Simulation summary

overlayer of NH3 on Si-terminated Mo5Si3(110), 1.01 nm² of surface per periodic cell / rev-vdW-DF2 / work function of the adsorbate-covered surface at 1.0 per nm²: 4.21 eV / average net Bader charge on each adsorbate at 1.0 nm^-2: 0.07 e / work function of the adsorbate-covered surface at 2.0 per nm²: 3.64 eV / average net Bader charge on each adsorbate at 2.0 nm^-2: 0.05 e / work function of the adsorbate-covered surface at 3.0 per nm²: 3.22 eV / average net Bader charge on each adsorbate at 3.0 nm^-2: 0.03 e
initially clean (110) surface of RuO2 after 0.9 O per nm² have each been replaced by 2 Cl, simulation cell with a 1.18 nm² cross-section parallel to the surface / rev-vdW-DF2//r²SCAN+rVV10 / work function (WF): 6.16 eV / shift in work function (ΔΦ) caused by the surface modification: 0.39 eV
CsCl-type RuSi(110) slab with Ru/Si termination and a SiCl adsorbate layer, 0.97 nm² of surface per periodic cell / rev-vdW-DF2 (remark: the surface itself rearranges) / work function of the adsorbate-covered surface at 12.3 per nm²: 5.43 eV / average net Bader charge on each adsorbate at 12.3 nm^-2: 0.24 e
CHC on Si-terminated t-WSi2(112), 1.24 nm² of surface per periodic cell / rev-vdW-DF2 (remark: the surface itself rearranges) / work function of the adsorbate-covered surface at 0.8 per nm²: 4.54 eV / average net Bader charge on each adsorbate at 0.8 nm^-2: -2.31 e / work function of the adsorbate-covered surface at 1.6 per nm²: 4.51 eV / average net Bader charge on each adsorbate at 1.6 nm^-2: -2.34 e / work function of the adsorbate-covered surface at 4.8 per nm²: 4.29 eV / average net Bader charge on each adsorbate at 4.8 nm^-2: -2.28 e
an adlayer of Cp on Si-terminated PtSi(011) (axes b < a < c), 1.58 nm² cell / rev-vdW-DF2 / work function of the adsorbate-covered surface at 0.6 per nm²: 4.67 eV / average net Bader charge on each adsorbate at 0.6 nm^-2: -1.09 e / work function of the adsorbate-covered surface at 1.3 per nm²: 4.39 eV / average net Bader charge on each adsorbate at 1.3 nm^-2: -1.14 e / work function of the adsorbate-covered surface at 1.9 per nm²: 4.17 eV / average net Bader charge on each adsorbate at 1.9 nm^-2: -1.17 e
layer of F adatoms on the (110) surface of W, 1.14 nm² of surface per periodic cell / rev-vdW-DF2 / work function of the adsorbate-covered surface at 7.9 per nm²: 5.60 eV / average net Bader charge on each adsorbate at 7.9 nm^-2: -0.69 e / work function of the adsorbate-covered surface at 10.5 per nm²: 5.83 eV / average net Bader charge on each adsorbate at 10.5 nm^-2: -0.67 e / work function of the adsorbate-covered surface at 14.1 per nm²: 6.27 eV / average net Bader charge on each adsorbate at 14.1 nm^-2: -0.65 e
Al(110) surface carrying 13.3 adsorbed chlorine atoms per nm², with no termination before adsorption, simulation cell with a 0.90 nm² cross-section parallel to the surface / RPBE//r²SCAN+rVV10 (remark: a rebuilt layer, which a real surface needn't reach; r2SCAN+rVV10 missed its lab check on level shifts) / work function (WF): 5.46 eV / shift in work function (ΔΦ) caused by the surface modification: 1.44 eV
pseudomorphic Nb film on the bare TaC(100) surface, film thickness 1 ML / r²SCAN+rVV10 / work function (WF): 4.09 eV / shortest distance between the first layer and substrate C atoms: 2.07 Å / Bader charge q per atom, first atomic layer: 0.38 e / unsigned Hirshfeld spin moment per atom in the outermost layer: 0.00 Bohr magnetons / top-layer d-band center, εd − EF: 0.68 eV
CH3COCHCOCH3 adsorbate layer on the nickel (111) surface, 0.85 nm² cell, acac: acetylacetonate / rev-vdW-DF2 / work function of the adsorbate-covered surface at 4.7 per nm²: 4.00 eV / average net Bader charge on each adsorbate at 4.7 nm^-2: -0.63 e
Au (Fm-3m), substrate-free layer, 0.44 nm thick, parallel to the (110) plane, thickness of 3 atomic planes / RPBE on rescaled r²SCAN geometries (remark: this method missed its lab check on elements' work functions) / WF: 4.98 eV
pseudomorphic Pd/Os(0001), 3 ML film / r²SCAN+rVV10 / work function (WF): 5.37 eV / shortest distance between the first layer and substrate Os atoms: 2.72 Å / Bader charge q per atom, first atomic layer: -0.05 e / unsigned Hirshfeld spin moment per atom in the outermost layer: 0.00 Bohr magnetons / top-layer d-band center, εd − EF: -1.83 eV
H-adatom-covered β-Mo2N(001) (Mo/N-terminated), 1.08 nm² of surface per periodic cell / rev-vdW-DF2 (remark: at best metastable in rev-vdW-DF2) / work function of the adsorbate-covered surface at 23.1 per nm²: 5.51 eV / average net Bader charge on each adsorbate at 23.1 nm^-2: -0.16 e